Simulation summary

At the r²SCAN level, the Siᵢ defect in Mo₂N in I4₁/amd (remark: not checked against measurements; the host's order may not be its lowest; the perfect host can distort, which makes this less sure; a lower, rearranged form of the interstitial may be missing; a lower, disordered structure isn't counted) shows a dissolution energy of Si, referenced to bulk Si of 3.29 eV. According to rev-vdW-DF2, the band of the N-H stretch of weakly hydrogen-bonded NH bonded to two Si (9 modes per cell) on β-Si3N4(0001) with 6.0 NH2 and 6.0 NH per nm² (1.5 nm² cell) (remark: such values missed their lab check in r2SCAN+rVV10) has an intensity-weighted mean harmonic frequency of 3260 1/cm. At the transition-state theory on rev-vdW-DF2//r2SCAN+rVV10 level, the etch step (*C)3SiH + H(g) → (*C)2SiH2 + *C• (H• breaking the Si-C back bond, from the Si side) on 4H-SiC(0001):H (1 H per top Si) (0.98 nm² surface cell) (remark: r2SCAN+rVV10 missed its lab check on barriers; a lower path may exist; on the hexagonally stacked one of this polytype's two terraces; semilocal DFT tends to lower or remove radicals' barriers) shows a log10 of the elementary-step rate per free surface site in s⁻¹ from the gas at p = 1 Torr and T = 25 °C of -2.1, a log10 of the elementary-step rate per free surface site in s⁻¹ from the gas at p = 1 Torr and T = 250 °C of 0.9 and a log10 of the elementary-step rate per free surface site in s⁻¹ from the gas at p = 1 Torr and T = 600 °C of 2.4. According to harmonic transition-state theory on r2SCAN+rVV10//rev-vdW-DF2, the reaction Ti(cyclo[CCHCHCHCH])(CH3)2(Cp)* → Ti(CH3)2(Cp)* + cyclo[CCHCHCHCH]* on Al-terminated Al3Ti(110) (remark: the same calculation in rev-vdW-DF2 missed its lab check on barriers; may include the slab's own magnetism; the barrier may be too low, as DFT didn't follow the whole path) has a 300 °C reverse rate constant per site at unit coverages, log10(k/s⁻¹) of 4.0. According to ωB97M-V//ωB97X-D3(BJ), the gas-phase reaction MoOF4 + Si(NH2)4 → MoO(NHSi(NH2)3)F3 + HF (second reactant: a molecular model of an amino group; surface modeled: silicon nitride) has a quantum tunnelling correction factor at 100 °C from the Eckart model for the highest transition state of 1.3, a quantum tunnelling correction factor at 200 °C from the Eckart model for the highest transition state of 1.2, a quantum tunnelling correction factor at 300 °C from the Eckart model for the highest transition state of 1.1 and a quantum tunnelling correction factor at 400 °C from the Eckart model for the highest transition state of 1.1. According to RPBE//PBE0-D3(BJ), the gas-phase reaction Ru(Me-amd)2(CO)2 → Ru(Me-amd)2(CO) + CO (Me-amd: N,N'-dimethylacetamidinate) (remark: the same calculation in ωB97M-V missed its lab check) has a molar reaction enthalpy at 298 K of 153.1 kJ mol⁻¹. According to r²SCAN, a Zn atom (bonded to 4 O; 3.73 Å from the defect) at an O vacancy holding one H (charge -1; as H on metal; the missing O was bonded to 3 In; nearest metals In at 2.0 Å, In at 2.0 Å, In at 2.2 Å, In at 3.3 Å and In at 3.8 Å) in a-InZnO (In:Zn = 2:1) (remark: such values missed their lab check; a learned potential made the glass; the structure isn't a minimum in HSE06; it may ionize in a larger cell; metals trap two of the electrons, and in HSE06 such forms are almost never as stable as charge +1; includes a lasting rearrangement of the glass) has a ⁶⁷Zn NMR quadrupolar coupling parameter C_Q of 27.9 MHz and a quadrupolar asymmetry of 0.50. At the rev-vdW-DF2//r2SCAN+rVV10 level, the etch step (*Si)2(*SiH)SiH + H2O2(g) → (*Si)2(*SiH)Si(OH) + H2O(g) (H2O2 replacing H) on Si(100)(2×1)-H, one H atop each dimer atom (1.18 nm² surface cell) (remark: not checked against measurements) shows a ΔE_r from isolated reactants to desorbed products of -4.02 eV.